Simulation summary

* hydroxylated monoclinic HfO2(-111), with 2.3 terminal OH and 2.3 bridging OH per nm², adsorbed product of the step O-Hf(OtBu)3* + H2O → O-Hf(OH)(OtBu)2* + tBuOH (earlier: Hf(OtBu)4 binds at O-H and loses OtBu as tBuOH), coverage 0.76 per nm²: r2SCAN on r2SCAN+rVV10 geometries (remark: the product may have lower forms) adsorption-induced vacuum level shift ΔE_vac (relative to the surface without adsorbate) -0.90 eV
* α-cristobalite SiO2(101) with 4.9 single silanols per nm², intact adsorbed GaBr3, coverage 0.61 per nm²: r2SCAN on r2SCAN+rVV10 geometries adsorption-induced vacuum level shift ΔE_vac (relative to the surface without adsorbate) 0.42 eV